Computed values

With DFT-r2SCAN, we obtain for Zr₃GeN₂ [P6₃/mmc, no. 194] a magnetic moment per atom of 0.00 μB/atom. With DFT-HSE06, we obtain for potassium tantalate [Pm3̄m, no. 221] a magnetic moment per atom of 0.00 μB/atom. Calculations on FeSb3(PO4)6 [R3] with r²SCAN+U (remark: the magnetic order is undecided) yield a magnetic moment per atom of 0.15 μB/atom. With r²SCAN+rVV10, we obtain for L10 CrPt a magnetic moment per atom of 0.00 μB/atom. Calculations on YGa [Cmcm, no. 63] with DFT-r2SCAN yield a magnetic moment per atom of 0.12 μB/atom. Calculations on Cd5OS4 [I-4m2] with DFT-HSE06 yield a magnetic moment per atom of 0.00 μB/atom. With r²SCAN+rVV10, we obtain for Ge₂TeS [Pm, no. 6] a magnetic moment per atom of 0.00 μB/atom. Calculations on Nb₃WSe₈ [Pm, no. 6] with optB86b-vdW yield a magnetic moment per atom of 0.00 μB/atom. Calculations on IrSi [P213] with DFT-r2SCAN yield a magnetic moment per atom of 0.00 μB/atom. Calculations on monoclinic yttrium oxide with DFT-r2SCAN yield a magnetic moment per atom of 0.00 μB/atom. Calculations on NASICON-type NaTi₂(AsO₄)₃ with DFT-HSE06 yield a magnetic moment per atom of 0.00 μB/atom. With DFT-r2SCAN, we obtain for CaCdO2 [P4/mmm] a magnetic moment per atom of 0.00 μB/atom.